DFT results

Neutral Au on the Al site (5-fold site) in tetragonal Al₃AuPd₄La₂ [P4̄m2, no. 115] (cell size N_atoms = 40) was studied in HSE06, where its DOS near E_F (about ±0.4 eV) equals 0.483 states/eV per atom.
Within HSE06, Sn incorporated on the In sublattice (10-fold site) in tetragonal In₅Rh [I4/mcm, no. 140] (1 out of 20) (remark: doubtful) is found to have a DOS near E_F (about ±0.4 eV) of 0.344 states/eV per atom.
Within r2SCAN+SOC, In incorporated on the Al sublattice in orthorhombic AlTi₃B₄ [Pmmm, no. 47] (1 out of 4) is found to have an energy of substitution of 1.03 eV.
Within r2SCAN, the (112̄0) facet of trigonal NiRu₃Mo₂ [P3m1, no. 156] (8.1 Å slab) is found to have a work function of 4.21 eV.
Within r2SCAN, neutral Pd on the vanadium site in tetragonal Pd₉V₂Mg [P4/mmm, no. 123] (relative to the pure elements, supercell of 48 atoms) (remark: doubtful) is found to have a formation enthalpy of 0.89 eV.
Within HLE17, Pb incorporated on the Ag sublattice in rhombohedral Ag₂CaC₂O₆ [R3̄, no. 148] (1 out of 8) is found to have a total spin moment m_s of the cell of 1 Bohr magnetons and a maximum atom-resolved spin moment of 0.199 Bohr magnetons.
Hf incorporated on the Sc sublattice (site 2 of 3) in monoclinic Sc₈C₅ [C2/m, no. 12] (1 out of 16) was studied in r2SCAN+SOC, where its DOS near E_F (about ±0.4 eV) equals 0.554 states/eV per atom.
Co8PdPtNi4 [Pm] was studied in EAM (force field), where its bulk elastic modulus equals 179 GPa.
Within PBEsol, HfZrTaNbSn2 [C2] is found to have a cell volume per atom of 20.5 Å^3/atom.
Within MACE-MPA-0 (machine-learned potential), C incorporated on the N sublattice (site 3 of 7) in orthorhombic In₃Sc₄N₇ [Imm2, no. 44] (1 out of 14) is found to have an energy of substitution of 2.91 eV.
Within r2SCAN, the (101) facet of tetragonal In₄Rh₅Mn [P4/mmm, no. 123] (12.4 Å slab) is found to have a DOS near E_F (about ±0.2 eV) of 0.424 states/eV per atom, a spin polarization near the Fermi level of 11.32 % and a maximum atom-resolved spin moment of 4.112 Bohr magnetons.
Within optB88-vdW, S incorporated on the N sublattice in tetragonal Sc₄Ge₂N [I4/mmm, no. 139] (1 out of 5) is found to have a DOS near E_F (about ±0.4 eV) of 0.665 states/eV per atom.
Al substituting for Sn (next to 3 S and 3 Te) in Sn2S3Te [P3m1] (1 in 8) was studied in r2SCAN+D3(BJ), where its cell length a equals 3.702 Å, its cell length c equals 12.51 Å, its average distance from the dopant site to its 6 nearest neighbors equals 2.623 Å and its lattice volume change on a per-atom basis equals -1.764 %.
Within PBEsol+D3, cubic SrBa₃Po₄ [Pm3̄m, no. 221] is found to have a bulk elastic modulus of 34 GPa.
A neutral Ca vacancy in tetragonal RuPdCaGe₂ [I4̄m2, no. 119] (relative to the pure elements, supercell of 25 atoms) was studied in SOGGA (remark: doubtful: it includes the strain energy of another functional's geometry), where its formation enthalpy equals 3.49 eV.
Within r2SCAN+SOC, Au incorporated on the Zn sublattice in triclinic Zn₂La₁₃ [P1̄, no. 2] (1 out of 4) is found to have a DOS near E_F (about ±0.4 eV) of 1.315 states/eV per atom.